First-principles data

Formula & Case & Theory & Remark & Common logarithm of the fraction of sites occupied by the intact molecule at equilibrium at 250 °C, disregarding reactions \\
\hline
amorphous HfO2 film surface with an areal OH density of 6.7/nm² & tris(cyclopentadienyl)lanthanum adsorbed on a full inhibitor layer of (dimethylamino)trimethylsilane (bound by SiMe3(NMe2) + H* → SiC3H9* + C2H7N; 2.5 per nm²), less one molecule per cell,, 1.19 nm² supercell, gas pressure 10 Pa & transition-state theory on HSE06-D3(BJ)//r2SCAN+rVV10 & not checked against measurements; one patch of a glass that a learned potential made; with estimated vibrations & -1.1 \\